First-principles data

In4IrSc5 in P4/mmm, #123, (001)-plane biaxial strain: +1%, cell clamped out of plane
functional: WC
theoretical band gap: 0.00 eV

AuCuIn8Ni2 in P422, #89, [001], [110] shear strain component = +0.75%
functional: DFT-r2SCAN
mean distance to the nearest neighbour: 2.696 Å
shortest distance from Cu to its first shell of neighbours: 2.655 Å
longest distance from Cu to its first shell of neighbours: 2.934 Å

Sc4ZrZn5 in P4/mmm
functional: DFT-r2SCAN
lattice constant a: 3.319 Å
lattice constant c: 16.74 Å
density: 5.387 g/cm³
mean distance to the nearest neighbour: 2.875 Å

IrNV3 in Pm-3m, #221
functional: DFT-HSE06
remark: without LO-TO splitting
highest zone-center phonon: 750 cm-1

HgTa8 in I4/mmm, #139, [110] axis strained uniaxially by +0.8%
functional: DFT-r2SCAN
lattice constant a: 9.790 Å
lattice constant c: 3.446 Å
density: 16.57 g/cm³
mean distance to the nearest neighbour: 2.840 Å
shortest distance from Hg to its first shell of neighbours: 2.914 Å
longest distance from Hg to its first shell of neighbours: 3.446 Å

Ca2O6TaZr in R3, #146
functional: DFT-r2SCAN
formation energy: -3.31 eV/atom

GaInSTe in R3m, #160, 100% unlike-species pairs, Cm ordering
functional: PET-OMat-S (machine-learned potential)
remark: doubtful: it includes the strain energy of another functional's geometry
energy relative to the Pm order with 100% unlike pairs: -17.88 meV/atom

AlInPSb in P-4m2, #115, constrained to the GaAlPSb lattice
functional: DFT (LDA)
theoretical band gap: 0.24 eV

CoPd2Sc4Zn in R-3m, #166
functional: DFT-PBEsol
density of states within about 0.2 eV of the Fermi level: 0.629 states/eV per atom
shear modulus (Hill average): 43.28 GPa
Young's modulus (Hill average): 115.2 GPa
elastic constant C11: 171.6 GPa
elastic constant C12: 89.29 GPa
elastic constant C13: 80.62 GPa

C15 Cr2Ti, +2.4% strain along the [111] axis, no transverse cell relaxation
functional: DFT-r2SCAN
uniaxial stress, positive in tension: 7.452 GPa

B4CrCuNb4 in P4/m, #83
functional: DFT-PBEsol
formation energy: -0.63 eV/atom

cinnabar-type HgSe, [11-20], [1-100] shear strain component = +2.4%
functional: optB88-vdW
hole mass (harmonic mean over directions): 1.622 m_e
observed: unstrained HgSe (zinc blende, F-43m): hole mass 0.78 m_e (single value)

AuH6Ta in R-3m, #166
functional: DFT-r2SCAN
volume: 7.0 Å³/atom

AgCr4HgSe8 in F-43m, #216
functional: DFT-r2SCAN
density of states within about 0.4 eV of the Fermi level: 0.292 states/eV per atom
spin polarisation near the Fermi level: 48.20 %
shear modulus (Hill average): 18.86 GPa
Young's modulus (Hill average): 52.02 GPa
elastic constant C11: 91.64 GPa
elastic constant C12: 61.61 GPa

AuGdMg2 in I4/mmm, #139
functional: PET-OMat-S (machine-learned potential)
volume: 21.1 Å³/atom

Cd2InSbO6 in R3, +1.5% uniaxial strain along [0001]
functional: DFT-PBEsol
electron effective mass: 0.15 m_e

Li3S3Sb in R-3, #148, (0001)-plane biaxial strain: +2%, cell clamped out of plane
functional: DFT-PBEsol
hole mass (harmonic mean over directions): 1.048 m_e
energy relative to the unstrained cell: 3.136 meV/atom
mean in-plane stress, positive in tension: 1.351 GPa

Ca6W2N6O in R-3
functional: r2SCAN+rVV10
electron effective mass: 1.70 m_e

BaHO2V in P4/mmm, #123
functional: MACE-MPA-0 (machine-learned potential)
bulk modulus: 97 GPa

HfS4Se2Sn2 in C2/m, #12
functional: HSE06+D3
lattice constant a: 19.16 Å
lattice constant b: 3.685 Å
lattice constant c: 6.203 Å
density: 5.327 g/cm³
mean distance to the nearest neighbour: 2.583 Å
β of the conventional cell: 91.42 °

Ru4CoPtAl6 in P4/mmm, +1% biaxial strain in the (001) plane, other dimensions held
functional: DFT-r2SCAN
remark: doubtful
energy relative to the unstrained cell: 3.745 meV/atom

Hf2Fe2Ir4CoNi3Ga4 in Fmm2
functional: DFT-PBEsol
density of states within about 0.4 eV of the Fermi level: 0.614 states/eV per atom
spin polarisation near the Fermi level: -42.74 %
largest spin moment on one atom: 2.511 μB

Cd2Hg3S3Se2 in Imm2, #44
functional: SCAN
remark: doubtful: the gap is so narrow that the bands may be crossed or inverted
theoretical smallest direct gap: 0.039 eV

CrMoPt6 in P4/mmm, #123, (100)-plane biaxial strain: +3%, cell clamped out of plane
functional: DFT-PBEsol
density of states within about 0.2 eV of the Fermi level: 0.943 states/eV per atom
spin polarisation near the Fermi level: 46.76 %
largest spin moment on one atom: 3.234 μB
energy relative to the unstrained cell: 44.00 meV/atom
mean in-plane stress, positive in tension: 14.82 GPa